DFT results

monoclinic Cl4K2RbTl (space group P2/m, No. 10) was studied in AM05 (remark: doubtful), where its reciprocal of the direction-averaged inverse hole effective mass equals 1.855 m_0. arsenopyrite-type IrN2 (-2.25% (100) biaxial strain, out-of-plane dimension fixed) was studied in TM, where its reciprocal of the direction-averaged inverse hole effective mass equals 0.419 m_0. Within r2SCAN meta-GGA, orthorhombic GaPd2SbTi2 (space group Ama2, No. 40) (under 10 GPa) is found to have a reciprocal of the direction-averaged inverse hole effective mass of 0.931 m_0. Within r²SCAN+rVV10, trigonal Br6CdSn2 (space group P-31m, No. 162) is found to have a reciprocal of the direction-averaged inverse hole effective mass of 0.743 m_0. cristobalite-type NOP (space group I2_12_12_1, No. 24) was studied in DFT-LDA, where its reciprocal of the direction-averaged inverse hole effective mass equals 1.970 m_0, its modulus of rigidity (Hill average) equals 54.21 GPa, its Hill-averaged Young's modulus equals 121.2 GPa, its Poisson's ratio (Voigt–Reuss–Hill average) equals 0.118 and its longitudinal sound velocity vl (polycrystalline) equals 6.684 km s⁻¹. Within HSE06 hybrid DFT, vacancy-ordered double perovskite Cl6Cs2Pt (space group Fm-3m, No. 225) (uniaxial strain ε = +1.6% along [110]) (remark: doubtful) is found to have a reciprocal of the direction-averaged inverse hole effective mass of 3.708 m_0. Within DFT (PBEsol), rhombohedral AsCdGa2O7P (space group R3, No. 146) (remark: doubtful) is found to have a reciprocal of the direction-averaged inverse hole effective mass of 6.223 m_0. Zn3SeTe2 (space group C222) was studied in r2SCAN meta-GGA (remark: doubtful), where its reciprocal of the direction-averaged inverse hole effective mass equals 0.340 m_0.